DFT results

A neutral missing O atom (V(O)) (site 2 of 2) in CoNaNi2O6 in #12 (pure-element reservoirs, 30-atom supercell) was studied in hybrid DFT (HSE06), where its energy of formation equals 2.22 eV.